DFT results

DFT-r2SCAN predicts that Pd₂Si [P-62m] (Fe₂P-type, (0001)[-12-10] shear, other stress components relaxed) has an interatomic distance of the most elongated Pd-Si neighbor pair at 14% applied shear strain of 3.099 Å, an interatomic distance of the most elongated Pd-Si neighbor pair at 15.4% applied shear strain of 3.153 Å, an interatomic distance of the most elongated Pd-Si neighbor pair at 17.5% applied shear strain of 3.234 Å and an interatomic distance of the most elongated Pd-Si neighbor pair at 21% applied shear strain of 3.359 Å.